First-principles data

compound	case	theory	remark	ligand uptake energy (negative = exothermic) [eV]
fluorinated monoclinic ZrO2(-111), with 18.0 F per nm²	reaction Zr(PEt3)* + PEt3(g) → Zr(PEt3)2* at a top Zr atom (originally bonded to 6 F; already out on the surface, 6.4 Å from its lattice site), in a rebuilt form of the surface, 1.33 nm² cell	HSE06-D3(BJ)//r2SCAN+rVV10	not checked against measurements; a state may be metastable; crowded by its periodic images; the surface has many rebuilt forms, and lower ones may exist; the surface is metastable, as it has a lower form	-1.74
(100) crystal face of the δ form of ZnCl2	reaction Zn* + SMe2(g) → Zn(SMe2)* at a top Zn atom (originally bonded to 4 Cl), A = 1.82 nm² per surface cell	HSE06-D3(BJ)//r2SCAN+rVV10	not checked against measurements	-0.74
amorphous GaF3	reaction Ga(HCOO)2* + F* + HCOOH(g) → Ga(HCOO)3* + HF(g) at a top Ga atom (originally bonded to 5 F), 1.39 nm² cell	rev-vdW-DF2//r2SCAN+rVV10	not checked against measurements; one site of one small amorphous model	0.08
α-AlF3(01-12) with one extra AlF3 formula unit	reaction Al* + F* + H2O(g) → Al(OH)* + HF(g) at the added Al atom (originally bonded to 5 F), A = 1.92 nm² per surface cell	r2SCAN+rVV10	not checked against measurements	0.08
SnF4 (001)	reaction Sn(Me2amd)2* + F* + H(Me2amd)(g) → Sn(Me2amd)3* + HF(g) (Me2amd = N,N'-dimethylacetamidinate) at a top Sn atom (originally bonded to 6 F), A = 1.65 nm² per surface cell	RPBE//r2SCAN+rVV10	not checked against measurements; a state may be metastable	1.23
HfF4 (-111)	reaction Hf(NMe2)* + F* + Ga(NMe2)3(g) → Hf(NMe2)2* + GaF(NMe2)2(g) at a top Hf atom (originally bonded to 6 F), A = 1.78 nm² per surface cell	r2SCAN+rVV10	not checked against measurements; a state may be metastable	0.20
pristine bixbyite Y2O3(111) surface	reaction Y(CF3COO)* + CF3COOH(g) → Y(CF3COO)2* + H* (on O) at a top Y atom (originally bonded to 5 O), A = 1.94 nm² per surface cell	rev-vdW-DF2//r2SCAN+rVV10	not checked against measurements; a state may be metastable	-1.75
ScF3(100) (6-fold coordinated site)	reaction Sc(OCH3)2* + F* + CH3OH(g) → Sc(OCH3)3* + HF(g) at a top Sc atom (originally bonded to 6 F), A = 1.62 nm² per surface cell	r2SCAN+rVV10	not checked against measurements	0.51
LaCl3 (10-10)	reaction La* + Cl* + Htfac(g) → La(tfac)* + HCl(g) (tfac = trifluoroacetylacetonate) at a top La atom (originally bonded to 8 Cl), A = 1.96 nm² per surface cell	rev-vdW-DF2//r2SCAN+rVV10	not checked against measurements	-0.13
amorphous SiO2 at a free-OH density of 1.4 nm⁻²	reaction Si(SCH3)* + CH3SH(g) → Si(SCH3)2* + H* (on O) at a top Si atom (originally bonded to 4 O), A = 1.45 nm² per surface cell	HSE06-D3(BJ)//r2SCAN+rVV10	not checked against measurements; a state may be metastable; another Si also takes a fifth neighbour, which the equation doesn't show; one patch of a glass that a learned potential made; the site is in a strained three-membered ring; the surface is metastable, as it has a lower form	-0.32
CuCl(110)	reaction Cu* + N2H4(g) → Cu(N2H4)* at a top Cu atom (originally bonded to 3 Cl), 1.60 nm² cell	rev-vdW-DF2//r2SCAN+rVV10	not checked against measurements; the whole slab distorted, so it may not be the real surface	-0.94
F-terminated α-Al2O3(0001) (10.2 F/nm²)	reaction AlBr2* + F* + HBr(g) → AlBr3* + HF(g) at a top Al atom (originally bonded to 3 F and 3 O), rebuilt surface geometry, in-plane cell area 1.37 nm²	rev-vdW-DF2//r2SCAN+rVV10	not checked against measurements; a state may be metastable; the surface has many rebuilt forms, and lower ones may exist	0.64
NiCl2(10-14) with one added NiCl2 unit	reaction Ni* + DME(g) → Ni(DME)* (DME = 1,2-dimethoxyethane) at the added Ni atom (originally bonded to 4 Cl), A = 1.44 nm² per surface cell	HSE06-D3(BJ)//r2SCAN+rVV10	not checked against measurements	-1.60
fluorinated anatase TiO2(101), with 10.3 F per nm²	reaction TiH* + F* + H2(g) → TiH2* + HF(g) at a top Ti atom (originally bonded to 4 O and 2 F), A = 1.16 nm² per surface cell	RPBE//r2SCAN+rVV10	not checked against measurements; a state may be metastable	1.52
InF3 (01-12)	reaction In(SCH3)2* + F* + CH3SH(g) → In(SCH3)3* + HF(g) at a top In atom (originally bonded to 6 F), A = 1.17 nm² per surface cell	ωB97M-V//r2SCAN+rVV10	not checked against measurements; a state may be metastable	0.44
NiF2 (110)	reaction Ni* + PMe3(g) → Ni(PMe3)* at a top Ni atom (originally bonded to 5 F), A = 1.20 nm² per surface cell	r2SCAN+rVV10	not checked against measurements	-2.27